When the point defect N_O in rock-salt MgO (charge 0, spin 1/2, about D3d symmetry, nucleus: O with 6 Mg at 2.10 to 2.12 Å, 2.96 Å from the atom with the most spin, mean of 6 alike) is calculated with hybrid DFT (HSE06), the principal ¹⁷O hyperfine value (smallest in size) is -1.83 MHz, the principal ¹⁷O hyperfine value (middle in size) is -1.84 MHz, the principal ¹⁷O hyperfine value (largest in size) is -15.3 MHz and the core-polarization part of the isotropic ¹⁷O hyperfine coupling is 3.49 MHz. We ran hybrid DFT (HSE06) on an Al_Si-As_Si pair in α-quartz SiO2 (charge +1, spin 1/2, about C1 symmetry, nucleus: O with 2 Si at 1.59 to 1.63 Å, 2.58 Å from the atom with the most spin) (remark: HSE06, which gave the structure, may spread the hole too far) and found that its principal ¹⁷O hyperfine value (smallest in size) is 10.9 MHz, its principal ¹⁷O hyperfine value (middle in size) is 11.1 MHz, its principal ¹⁷O hyperfine value (largest in size) is -30.3 MHz and its core-polarization part of the isotropic ¹⁷O hyperfine coupling is 11.4 MHz. When B on Hf's site in monoclinic HfO2 (space group P21/c) (charge +1, spin 1, about C1 symmetry, nucleus: O with 3 Hf at 2.21 to 2.28 Å and 2 O at 2.51 to 2.53 Å, with the most spin) is calculated with hybrid DFT (HSE06) (remark: a lower, rearranged state exists), the principal ¹⁷O hyperfine value (smallest in size) is 37.6 MHz, the principal ¹⁷O hyperfine value (middle in size) is 38.2 MHz, the principal ¹⁷O hyperfine value (largest in size) is -150 MHz and the core-polarization part of the isotropic ¹⁷O hyperfine coupling is 53.3 MHz. When the point defect Fe_i in α-Al2O3 (space group #167) (charge +1, spin 3/2, about Ci symmetry, nucleus: O with 4 Al at 1.88 to 2.04 Å and 1 Fe at 2.08 Å, 2.08 Å from the atom with the most spin, mean of 2 alike) is calculated with hybrid DFT (HSE06), the principal ¹⁷O hyperfine value (smallest in size) is -11.5 MHz, the principal ¹⁷O hyperfine value (middle in size) is -12.5 MHz, the principal ¹⁷O hyperfine value (largest in size) is -20.3 MHz and the core-polarization part of the isotropic ¹⁷O hyperfine coupling is 1.45 MHz. We ran hybrid DFT (HSE06) on the point defect N_i in wurtzite ZnO (charge +1, spin 1, about Cs symmetry, nucleus: O with 4 Zn at 1.92 to 1.98 Å, 2.95 Å from the atom with the most spin, mean of 2 alike) and found that its principal ¹⁷O hyperfine value (smallest in size) is -2.77 MHz, its principal ¹⁷O hyperfine value (middle in size) is -2.87 MHz, its principal ¹⁷O hyperfine value (largest in size) is -9.32 MHz and its core-polarization part of the isotropic ¹⁷O hyperfine coupling is 1.60 MHz. When the point defect Vac_O in beta-Ga2O3 (space group #12) (charge +1, spin 1/2, on the O site with 3 Ga at a mean 1.91 Å, about Cs symmetry, nucleus: O with 3 Ga at 1.84 to 1.95 Å, 1.84 Å from the atom with the most spin, mean of 2 alike) is calculated with hybrid DFT (HSE06) (remark: this charge is never the stable one), the principal ¹⁷O hyperfine value (smallest in size) is -36.3 MHz, the principal ¹⁷O hyperfine value (middle in size) is -36.9 MHz, the principal ¹⁷O hyperfine value (largest in size) is -66.0 MHz and the core-polarization part of the isotropic ¹⁷O hyperfine coupling is 7.25 MHz. When an O_C-Vac_Si pair in 3C-SiC (space group #216) (3C polytype, charge 0, spin 1, about C3v symmetry, nucleus: O with 3 Si at 1.83 Å, part of the defect, 3.46 Å from the atom with the most spin) is calculated with hybrid DFT (HSE06), the principal ¹⁷O hyperfine value (smallest in size) is 4.46 MHz, the principal ¹⁷O hyperfine value (middle in size) is 4.46 MHz, the principal ¹⁷O hyperfine value (largest in size) is 4.66 MHz and the core-polarization part of the isotropic ¹⁷O hyperfine coupling is 0.13 MHz. When an Al_Hf-Vac_O pair in monoclinic HfZrO4 (space group #7) (polar orthorhombic phase, Hf and Zr in alternate (001) planes, charge 0, spin 1/2, on the O site with 2 Hf and 2 Zr at a mean 2.19 Å, about C1 symmetry, nucleus: O with 2 Zr at 2.04 to 2.12 Å and 1 Hf at 2.14 Å, 5.13 Å from the atom with the most spin) is calculated with hybrid DFT (HSE06), the principal ¹⁷O hyperfine value (smallest in size) is -7.65 MHz, the principal ¹⁷O hyperfine value (middle in size) is -7.70 MHz, the principal ¹⁷O hyperfine value (largest in size) is -12.9 MHz and the core-polarization part of the isotropic ¹⁷O hyperfine coupling is 1.10 MHz. We ran hybrid DFT (HSE06) on Si on Zr's site in monoclinic ZrO2 (space group P21/c) (charge -1, spin 1/2, about C1 symmetry, nucleus: O with 3 Zr at 2.08 to 2.18 Å, 2.69 Å from the atom with the most spin) and found that its principal ¹⁷O hyperfine value (smallest in size) is -21.8 MHz, its principal ¹⁷O hyperfine value (middle in size) is -21.9 MHz, its principal ¹⁷O hyperfine value (largest in size) is -32.3 MHz and its core-polarization part of the isotropic ¹⁷O hyperfine coupling is 2.20 MHz. We ran hybrid DFT (HSE06) on B on Si's site next to a vacancy of O in Si2N2O (space group Cmc21) (charge 0, spin 1/2, about C1 symmetry, nucleus: O with 2 Si at 1.62 Å, 3.78 Å from the atom with the most spin) and found that its principal ¹⁷O hyperfine value (smallest in size) is -4.74 MHz, its principal ¹⁷O hyperfine value (middle in size) is -4.82 MHz, its principal ¹⁷O hyperfine value (largest in size) is -6.15 MHz and its core-polarization part of the isotropic ¹⁷O hyperfine coupling is 0.20 MHz. We ran hybrid DFT (HSE06) on F on O's site next to Li on Zn's site in InGaZnO4 (space group P2/m) (Ga and Zn ordered in rows, charge +2, spin 1, on the O site with 3 In and 1 Zn at a mean 2.12 Å, about C1 symmetry, nucleus: O with 1 Ga at 1.91 Å, 1 Li at 1.96 Å and 1 Zn at 2.03 Å, with the most spin, mean of 2 alike) and found that its principal ¹⁷O hyperfine value (smallest in size) is 36.8 MHz, its principal ¹⁷O hyperfine value (middle in size) is 37.6 MHz, its principal ¹⁷O hyperfine value (largest in size) is -151 MHz and its core-polarization part of the isotropic ¹⁷O hyperfine coupling is 53.8 MHz. When a Vac_Sr-H_i pair in tetragonal SrTiO3 (space group #140) (charge 0, spin 1/2, about C1 symmetry, nucleus: O with 2 Ti at 1.88 to 1.98 Å and 3 Sr at 2.70 to 2.78 Å, 2.76 Å from the atom with the most spin) is calculated with hybrid DFT (HSE06) (remark: this charge is never the stable one; some of the distortion may be the host's own), the principal ¹⁷O hyperfine value (smallest in size) is 0.08 MHz, the principal ¹⁷O hyperfine value (middle in size) is 0.24 MHz, the principal ¹⁷O hyperfine value (largest in size) is -20.3 MHz and the core-polarization part of the isotropic ¹⁷O hyperfine coupling is 5.80 MHz. We ran hybrid DFT (HSE06) on the point defect Fe_Ti in anatase (TiO2) (charge -1, spin 5/2, about D2d symmetry, nucleus: O with 2 Ti at 1.90 to 1.91 Å and 1 Fe at 2.04 Å, 2.04 Å from the atom with the most spin, mean of 2 alike) and found that its principal ¹⁷O hyperfine value (smallest in size) is -6.67 MHz, its principal ¹⁷O hyperfine value (middle in size) is -9.27 MHz, its principal ¹⁷O hyperfine value (largest in size) is -15.8 MHz and its core-polarization part of the isotropic ¹⁷O hyperfine coupling is 2.95 MHz. We ran hybrid DFT (HSE06) on an O_N-Vac_Ga pair in wurtzite GaN (charge 0, spin 1, about Cs symmetry, nucleus: O with 3 Ga at 1.90 to 1.91 Å, part of the defect, 3.61 Å from the atom with the most spin) (remark: the ground state is unsure) and found that its principal ¹⁷O hyperfine value (smallest in size) is -0.06 MHz, its principal ¹⁷O hyperfine value (middle in size) is 0.67 MHz, its principal ¹⁷O hyperfine value (largest in size) is 0.95 MHz and its core-polarization part of the isotropic ¹⁷O hyperfine coupling is 0.20 MHz. When the point defect Cu_Ge in argutite (GeO2) (charge -1, spin 1, about D2h symmetry, nucleus: O with 3 Ge at 1.89 Å, 4.35 Å from the atom with the most spin, mean of 2 alike) is calculated with hybrid DFT (HSE06), the principal ¹⁷O hyperfine value (smallest in size) is -2.61 MHz, the principal ¹⁷O hyperfine value (middle in size) is -2.61 MHz, the principal ¹⁷O hyperfine value (largest in size) is -6.38 MHz and the core-polarization part of the isotropic ¹⁷O hyperfine coupling is 0.87 MHz.